Formula & Symmetry & System & Theory & Remark & Result \\
\hline
Cs$_2$PdSb$_2$ & Cmcm & (010) face, slab thickness = 15.1 Å & HISS & doubtful: the k-points may have missed a band edge, or a crossing of bands & electron affinity 1.25 eV \\
Sr$_2$MgSn & Fm-3m & - & DFT (r2SCAN) & - & volume 33.6 Å^3/atom \\